First-principles data

Within DFT-r2SCAN, decohesion between adjacent (100) planes in InP [F-43m] (with a stepped cut in a cell of 5.91 × 5.91 Å) (remark: not checked against measurements; the clean faces are a reconstruction, which may need heat to form; may depend on the slab's thickness) is found to have a Griffith work of fracture after relaxation (both fracture surfaces together, lowest-energy structure identified by r2SCAN) of 1.924 J m-2.
Within rev-vdW-DF2, the CH3CH(CH3)OH* → CH3CH(CH3)O* + H* step on ruthenium(0001) carrying 1.9 preadsorbed 1,3-cyclohexadiene (chd) molecules per nm² (1.59 nm² cell, chd: 1,3-cyclohexadiene) is found to have an O-H separation at the saddle point for the dissociating bond of 1.42 Å, a modulus of the imaginary harmonic frequency of the transition structure on a rigid slab of 952 cm⁻¹, a net adsorbate charge at the transition state from Bader analysis of -0.41 e and an E_ZPE(TS) − E_ZPE(IS) of -0.23 eV.
Hg-substituted GaAs (F-43m, Ga-site dopant fraction 6.25%, dopant concentration 1.4×10²¹ cm⁻³) (periodic array of neutral dopants, at the undoped r2SCAN lattice, no spin-orbit coupling) was studied in HSE06 on r²SCAN geometries (remark: not checked against measurements), where its Fermi-surface band velocity as a fraction of the undoped band's, corrected for folding by the dopant superlattice equals 0.98, its Bloch spectral weight of the unfolded band at the Fermi level E_F equals 71 %, its mercury admixture in the band at the Fermi energy equals 7.4 % and its host band weight on the substitution site before doping (at the Fermi surface) equals 1.8 %.
Within DD-r²SCAN, the Mg-P pair (MgSi–PSi) in alpha-quartz SiO2 (net spin 1 μB at charge +2 and 0 μB at charge +1) (remark: it has rearranged away from the named sites; such barriers missed their lab check, and real ones can be far lower) is found to have a classical hole-capture energy barrier from the crossing of the configuration-coordinate curves, initial charge +1 of 0.10 eV and a nonradiative hole capture barrier in the Marcus approximation, charge state +1 before capture of 0.06 eV.
Within TASK on r²SCAN geometries, MgZnO2(Pmc21):Nb_Zn 12.5%, 2.6×10²¹ cm⁻³ (ordered alloy, periodic array of neutral dopants, at the undoped r2SCAN lattice, site symmetry m, no spin-orbit coupling) (remark: not checked against measurements; the host is distorted throughout the cell; another form is close in energy, and other methods may prefer it) is found to have a VBM shift upon doping, with host-core alignment of -0.207 eV, a spectral weight retained by the valence band edge of 63 %, an atom-projected weight of Nb at the valence band edge E_V of 0.3 % and an energy of the minority-spin valence band edge relative to the majority-spin edge of 0.003 eV.
A W interstitial (W(i)) in monoclinic HfO2 [P2_1/c] was studied in DFT-r2SCAN, where its net atomic charge of W from Bader analysis, defect charge state -1 equals 0.63 e and its net atomic charge of W from Bader analysis, defect charge state -2 equals 0.38 e.
Within RPBE//r²SCAN+rVV10, the reaction Al(CO)* + CO(g) → Al(CO)2* at a top Al atom (originally bonded to 5 F) on α-AlF3(11-20) (1.39 nm² cell) (remark: not checked against measurements; a state may be metastable) is found to have a ligand uptake energy (negative = exothermic) of 0.63 eV.
gaseous VCpF (name: (cyclopentadienyl)fluorovanadium) was studied in ωB97M-V without VV10//ωB97X-D3(BJ) (remark: not checked against measurements), where its isotropic static electronic polarizability equals 11.7 Å3.
the reaction NiCp(NO)* → Ni(Cp)* + NO* on Ni-terminated δ-Ni2Si(100) (axes b < a < c) precovered with 13.4 Si per nm² (1.05 nm² cell) was studied in rev-vdW-DF2 (remark: this method missed its lab check on clean surfaces' barriers; an adsorbed state may be short-lived), where its transition-state energy relative to the adsorbed reactant equals 0.64 eV.
Within DFT-r2SCAN, an O atom (bonded to 2 In and 1 Zn; 2.99 Å from the defect) at an O vacancy holding one H (charge +1; as H on metal; the missing O was bonded to 2 In and 2 Zn; nearest metals Zn at 2.2 Å, Zn at 2.3 Å, In at 2.3 Å, In at 2.6 Å and In at 3.0 Å) in amorphous In-Zn oxide (In:Zn = 2:1) (remark: not checked against measurements; a learned potential made the glass; without the cell's charged background, about 0.2 eV higher per unit of positive charge; with the core hole its sign may differ) is found to have an O 1s BE shift (initial state only) vs. mean O BE of the defect-free film of -0.17 eV and an initial-state contribution to the O 1s binding energy shift, referenced to the same atom with no defect present of 0.08 eV.
The reaction Hf* + 4 F* + 3 SiH4(g) → HfH3F(g) + 3 SiH3F(g) at the added Hf atom (originally bonded to 6 F) on HfF4(100) with one added HfF4 unit (1.52 nm² cell) was studied in rev-vdW-DF2//r²SCAN+rVV10 (remark: r2SCAN+rVV10 missed its lab check on which materials etch), where its overall reaction energy, normalised to the number of atoms removed equals 4.91 eV.
An O atom (bonded to 3 Ga; 3.98 Å from the defect) at interstitial H (charge +1; as a hydroxyl; nearest metals Ga at 2.4 Å, Ga at 2.5 Å, In at 2.5 Å, Ga at 2.7 Å and Ga at 3.3 Å) in amorphous indium gallium oxide with an atomic In:Ga ratio of 1:5 was studied in HSE06 on r²SCAN geometries (remark: such values missed their lab check; a learned potential made the glass), where its ¹⁷O quadrupolar coupling constant C_Q equals 4.81 MHz.
The In-Si pair (InGa–SiGa) in monoclinic Ga2O3 (charge +1, at a 6-fold site of Ga and a 4-fold site of Ga, C1 symmetry, local vibrational mode: the 4th highest of 4, mostly of atoms other than the defect's Si) was studied in DFT-r2SCAN (remark: its lab check passed, but had no case like this; may lie within the host's longitudinal optical band), where its mode frequency (harmonic) equals 836 cm⁻¹ and its harmonic wavenumber for ²⁸Si → ³⁰Si isotopic substitution at the Si atom of the defect equals 834 cm⁻¹.
Within r²SCAN on r²SCAN+rVV10 geometries, a free-standing (001) film of 6 cation layers cut from monoclinic (P21/c) ZrO2 (2×1 cell, bare, doped with 2 Y for Zr and 1 O vacancy per 54 Å² cell, dopants in the outermost cation layer) (remark: the same calculation in r2SCAN+rVV10 missed its lab check; the doped film is only metastable with the dopants in the middle) is found to have an energy change on moving Y from the middle of the film to this layer (negative if favorable) of -0.518 eV per Y.
An O atom (bonded to 2 In and 1 Ga; to 2 In and 2 Ga without the defect; 3.24 Å from the defect) at an O vacancy (charge 0; the missing O was bonded to 1 In and 2 Ga; nearest metals In at 1.8 Å, Ga at 1.8 Å, Ga at 2.7 Å, Ga at 3.0 Å and In at 3.6 Å) in amorphous indium gallium oxide with an atomic In:Ga ratio of 2:1 was studied in LAK on r²SCAN geometries (remark: such values missed their lab check; a learned potential made the glass; the structure isn't a minimum in HSE06; it may ionize in a larger cell), where its ¹⁷O quadrupolar coupling constant C_Q equals 3.61 MHz.
aqueous scission of the Si-Si bond in Si(OH)F-Si by water, assisted by NH3, on the edge of a 10-atom silicon cage terminated with H, a cluster model of Si (100) (3 further explicit waters, etchant at 1 mol/L, associative path) was studied in ωB97M-V/SMD//B3LYP-D4 (remark: this method missed its lab check), where its gas-phase electronic contribution to the activation free energy at 25 °C equals -38.4 kJ mol⁻¹, its continuum solvation correction ΔΔG_solv to the free-energy barrier at 25 °C equals 17.7 kJ mol⁻¹, its ZPE correction to the activation free energy at 25 °C equals 3.2 kJ mol⁻¹, its thermal contribution to the activation enthalpy (excluding zero-point energy) at 25 °C equals -2.1 kJ mol⁻¹ and its contribution of the entropy of activation to ΔG‡ at 25 °C (−TΔS‡) equals 62.1 kJ mol⁻¹.